Simulation summary

1. InAgBaP2 in C2/m, monoclinic, (001)-oriented surface, 9.1 Å thin film: GGA-PBEsol electron affinity χ 2.61 eV
2. Ca3Pd2As4 in C2/m, (110) surface, 8.1 Å film: HSE work function Φ 3.74 eV
3. HgK2SeTe in P21/m, monoclinic: MACE-MPA-0 (machine-learned potential) ΔHf -0.82 eV per atom
4. CaRhZn in C2/m, neutral Rh-on-Zn antisite, 36-atom cell: r²SCAN electronic density of states near the Fermi level (within about 0.4 eV) 0.533 states/eV per atom